* Hf3ZrTi2S4Se8 in P1, triclinic: MACE-MPA-0 (machine-learned potential) (remark: doubtful: it includes the strain energy of another functional's geometry) mixing enthalpy with respect to C2/m Hf2TiS2Se4 and C2/m Zr2TiS2Se4 -0.679 meV atom⁻¹
* HfZrTiS2Se4 in P-1, triclinic: MACE-MPA-0 (machine-learned potential) (remark: doubtful: it includes the strain energy of another functional's geometry) mixing enthalpy with respect to C2/m Hf2TiS2Se4 and C2/m Zr2TiS2Se4 -0.838 meV atom⁻¹